{"compound": "Ta (tantalum metal)", "space_group": "Im-3m, cubic", "system": "Ta vacancy migration, host-atom diffusion", "method": "PBEsol on r2SCAN geometries", "remark": "not checked against measurements", "migration barrier in all three dimensions [eV]": 0.80}
{"compound": "wurtzite gallium(III) nitride", "system": "Cl_{i} migration, path: the lowest for long-range travel, charge +1", "method": "HSE06 hybrid DFT", "remark": "not checked against measurements", "migration energy barrier [eV]": 1.14}
{"compound": "diffusion of the Sc self-interstitial along the Σ5 (210)[001] symmetric tilt grain boundary in L12 Al3Sc", "method": "GGA-PBEsol", "remark": "not checked against measurements; the defect's lowest form includes an antisite, and might come apart; a path might leave an antisite behind", "E_m along [001] [eV]": 1.73}
{"compound": "MoP (molybdenum phosphide)", "space_group": "P-6m2, hexagonal", "system": "Al diffusion by exchange with a vacancy, substituting for P, as a complex with a vacant P site", "method": "r2SCAN meta-GGA", "remark": "not checked against measurements; activation energies built on it missed their lab check", "migration energy in the (001) plane [eV]": 1.95, "upper bound on the 3D migration barrier [eV]": 4.76, "highest saddle-point energy for solute jumps, relative to the most stable solute–vacancy pair [eV]": 1.27}
{"compound": "Si adatom on the mixed Pd/Si-terminated Pd2Si(0001) surface (Fe2P structure)", "system": "unreconstructed surface, lowest-energy termination", "method": "r2SCAN meta-GGA", "remark": "this method missed its lab check on pure metals' adatoms; the crystal distorts easily, so it may depend on the cell", "migration energy barrier [eV]": 1.03, "activation energy for diffusion (formation + migration), stoichiometric crystal at 300 °C [eV]": 1.62}
{"compound": "TiB2 (titanium diboride)", "space_group": "P6/mmm, hexagonal", "system": "Cu diffusion by exchange with a vacancy, substituting for Ti, as a complex with a vacant Ti site", "method": "HSE06 on r2SCAN geometries", "remark": "not checked against measurements; an upper bound; a hybrid on so coarse a k-mesh is unreliable in a metal; activation energies built on it missed their lab check", "migration energy in the (001) plane [eV]": 4.78}
{"compound": "NbN (niobium mononitride)", "space_group": "P-6m2, hexagonal", "system": "Cu diffusion by exchange with a vacancy, substituting for N, as a complex with a vacant N site", "method": "RPBE on r2SCAN geometries", "remark": "not checked against measurements; activation energies built on it missed their lab check", "migration energy in the (001) plane [eV]": 2.46, "upper bound on the 3D migration barrier [eV]": 4.72, "highest saddle-point energy for solute jumps, relative to the most stable solute–vacancy pair [eV]": 0.55}
{"compound": "diffusion of the Si self-interstitial along the Σ3 (112)[1-10] symmetric tilt grain boundary in fluorite CoSi2", "method": "r2SCAN meta-GGA", "remark": "not checked against measurements; the defect's lowest form includes an antisite, and might come apart", "E_m along [1-10] [eV]": 0.69, "E_m along [11-1] [eV]": 1.64, "excess migration barrier over bulk for the easiest direction [eV]": -2.34, "migration barrier in the easiest direction minus the bulk's, plus the segregation energy [eV]": -2.48}
{"compound": "diffusion of the pair of substitutional S and a vacancy on Al sites along the Σ3 (111)[1-10] symmetric tilt grain boundary in CsCl-type IrAl", "method": "RPBE", "remark": "not checked against measurements", "E_m along [1-10] [eV]": 1.07, "E_m along [11-2] [eV]": 1.07, "excess migration barrier over bulk for the easiest direction [eV]": -0.83, "migration barrier in the easiest direction minus the bulk's, plus the segregation energy [eV]": -0.74}
{"compound": "diffusion of the Al self-interstitial along the coincidence interface of Al-terminated θ-CuAl2(001) with two sheets of graphene", "system": "3:20 surface unit cell match, twist angle 15°, graphene strain 3.5% and -0.4%", "method": "RPBE+D4", "remark": "the same calculation in r2SCAN missed its lab check; an idealized interface; its dispersion energy is unsure", "E_m along [010] [eV]": 0.44, "E_m along [-100] [eV]": 0.44}
{"compound": "Hf (hafnium)", "space_group": "P63/mmc, hexagonal", "system": "Hf vacancy migration, host-atom diffusion", "method": "PBEsol on r2SCAN geometries", "remark": "not checked against measurements", "migration barrier in all three dimensions [eV]": 0.92}
{"compound": "α-tungsten", "system": "diffusion of the Ag_{W}-V_{W} complex, path: the lowest for long-range travel", "method": "r2SCAN meta-GGA", "migration energy barrier [eV]": 1.95}
{"compound": "V_Al on ScAl(111) (CsCl prototype, Sc termination)", "system": "unreconstructed surface, lowest-energy termination", "method": "GGA-PBEsol", "remark": "the same calculation in r2SCAN missed its lab check on pure metals' adatoms; this ideal face wouldn't be stable in equilibrium", "migration energy barrier [eV]": 1.56, "activation energy for diffusion (formation + migration), stoichiometric crystal at 300 °C [eV]": 2.67}
{"compound": "Ru (ruthenium metal)", "space_group": "P63/mmc, hexagonal", "system": "Li diffusion by exchange with a vacancy, substituting for Ru, as a complex with a vacant Ru site", "method": "PBEsol on r2SCAN geometries", "remark": "not checked against measurements", "migration barrier in all three dimensions [eV]": 2.01, "highest saddle-point energy for solute jumps, relative to the most stable solute–vacancy pair [eV]": 0.65, "impurity–vacancy binding energy (positive if attractive) [eV]": 0.22}
{"compound": "VN", "space_group": "P-6m2", "system": "Co migration by the vacancy mechanism, on N's site, paired with a vacancy of N", "method": "PBEsol on r2SCAN geometries", "remark": "not checked against measurements; an upper bound; a lower path may be missing; activation energies built on it missed their lab check", "migration energy in the (001) plane [eV]": 3.45, "highest saddle-point energy for solute jumps, relative to the most stable solute–vacancy pair [eV]": 1.58}
{"compound": "Ti2N (dititanium nitride)", "space_group": "P42/mnm, tetragonal", "system": "Ag diffusion by exchange with a vacancy, substituting for Ti, as a complex with a vacant Ti site", "method": "optB86b-vdW on r2SCAN geometries", "remark": "not checked against measurements; activation energies built on it missed their lab check", "E_m along [001] [eV]": 2.47, "upper bound on the 3D migration barrier [eV]": 2.61, "highest saddle-point energy for solute jumps, relative to the most stable solute–vacancy pair [eV]": 0.71}
{"compound": "Mo2N", "space_group": "I41/amd", "system": "Ru migration by the interstitial mechanism", "method": "RPBE on r2SCAN geometries", "remark": "not checked against measurements; the host's order may not be its lowest; the perfect host can distort, which makes this less sure; the ideal crystal is unstable in this method; a lower, rearranged form of the interstitial may be missing; a lower, disordered structure isn't counted", "migration barrier in all three dimensions [eV]": 1.30, "solution energy at the highest saddle point, relative to bulk Ru [eV]": 6.06}
{"compound": "TaC (tantalum monocarbide)", "space_group": "Fm-3m, cubic", "system": "Au diffusion by exchange with a vacancy, substituting for C, as a complex with a vacant C site", "method": "r2SCAN meta-GGA", "remark": "not checked against measurements; activation energies built on it missed their lab check", "migration barrier in all three dimensions [eV]": 3.55, "highest saddle-point energy for solute jumps, relative to the most stable solute–vacancy pair [eV]": 3.32}
{"compound": "Ta4N5", "space_group": "I4/m, tetragonal", "system": "Ag_{i} migration", "method": "HSE06 on r2SCAN geometries", "remark": "not checked against measurements; a lower path may be missing; a hybrid on so coarse a k-mesh is unreliable in a metal", "E_m along [001] [eV]": 4.01}
{"compound": "Au (gold)", "space_group": "Fm-3m, cubic", "system": "diffusion of the Al_{Au}-V_{Au} complex, path: the lowest for long-range travel", "method": "r2SCAN meta-GGA", "migration energy barrier [eV]": 0.33}
{"compound": "diffusion of the As interstitial or interstitialcy along the Σ19 (331)[1-10] symmetric tilt grain boundary in diamond-cubic Si", "system": "defect charge 0", "method": "r2SCAN meta-GGA", "remark": "not checked against measurements; may depend on the cell's width", "E_m along [11-6] [eV]": 2.50, "excess migration barrier over bulk for the easiest direction [eV]": 0.53, "migration barrier in the easiest direction minus the bulk's, plus the segregation energy [eV]": -1.47}
{"compound": "Zr3Al", "space_group": "Pm-3m", "system": "Zr-Al divacancy", "method": "RPBE", "remark": "the same calculation in r2SCAN missed its lab check on diffusion in compounds; a lower path may exist", "migration energy barrier [eV]": 1.66, "activation energy for diffusion (formation + migration), stoichiometric crystal at 300 °C [eV]": 5.60}
{"compound": "diffusion of the N vacancy along the Σ13 (31-40) twin boundary in WC-type TaN", "method": "RPBE", "remark": "not checked against measurements", "E_m along [0001] [eV]": 3.06, "E_m along [5-720] [eV]": 4.52, "excess migration barrier over bulk for the easiest direction [eV]": -0.71, "migration barrier in the easiest direction minus the bulk's, plus the segregation energy [eV]": -3.04}
{"compound": "MoC (molybdenum monocarbide)", "space_group": "P-6m2, hexagonal", "system": "Ru_{i} migration", "method": "r2SCAN meta-GGA", "remark": "not checked against measurements", "migration energy in the (001) plane [eV]": 1.02, "upper bound on the 3D migration barrier [eV]": 2.86, "solution energy at the highest saddle point, relative to bulk Ru [eV]": 10.08}
{"compound": "α-Al2O3", "space_group": "R-3c", "system": "N migration by the vacancy mechanism, path: the lowest for long-range travel, on O's site, paired with a vacancy of O, charge +1", "method": "r2SCAN meta-GGA", "remark": "not checked against measurements", "migration energy barrier [eV]": 2.66}
{"compound": "Rh (rhodium metal)", "space_group": "Fm-3m, cubic", "system": "diffusion of the Ge_{Rh}-V_{Rh} complex, path: the lowest for long-range travel", "method": "r2SCAN meta-GGA", "migration energy barrier [eV]": 1.48}
{"compound": "3C-silicon carbide", "space_group": "F-43m, cubic", "system": "Ga_{i} migration, path: the lowest for long-range travel, charge +3", "method": "r2SCAN meta-GGA", "remark": "not checked against measurements", "migration energy barrier [eV]": 2.74}
{"compound": "TiC (titanium monocarbide)", "space_group": "Fm-3m, cubic", "system": "Ag diffusion by exchange with a vacancy, substituting for Ti, as a complex with a vacant Ti site", "method": "RPBE on r2SCAN geometries", "remark": "not checked against measurements; a lower path may be missing; activation energies built on it missed their lab check", "migration barrier in all three dimensions [eV]": 5.51, "highest saddle-point energy for solute jumps, relative to the most stable solute–vacancy pair [eV]": 5.51}
{"compound": "hafnon (hafnium orthosilicate)", "system": "Sn_{i} migration, path: the lowest for long-range travel along one line, charge +4", "method": "GGA-PBEsol", "remark": "not checked against measurements", "migration energy barrier [eV]": 1.18}
{"compound": "Al3Zr (zirconium trialuminide)", "space_group": "I4/mmm, tetragonal", "system": "Al self-interstitial, tetragonal D0₂₃ phase, Pearson symbol tI16", "method": "r2SCAN meta-GGA", "remark": "this method missed its lab check on diffusion in compounds; a lower path may exist", "migration barrier along c [eV]": 1.41, "c-axis diffusion activation energy Q, E_f + E_m, stoichiometric composition at 300 °C [eV]": 3.68}
{"compound": "Ir (iridium)", "space_group": "Fm-3m, cubic", "system": "Ag diffusion by exchange with a vacancy, substituting for Ir, as a complex with a vacant Ir site", "method": "r2SCAN meta-GGA", "remark": "not checked against measurements", "migration barrier in all three dimensions [eV]": 2.56, "highest saddle-point energy for solute jumps, relative to the most stable solute–vacancy pair [eV]": 1.08, "impurity–vacancy binding energy (positive if attractive) [eV]": 0.20}
{"compound": "rhombohedral perovskite LAO", "system": "Cu_{i} migration, path: the lowest for long-range travel, charge +1", "method": "GGA-PBEsol", "remark": "an unconfirmed saddle; not checked against measurements", "migration energy barrier [eV]": 1.11}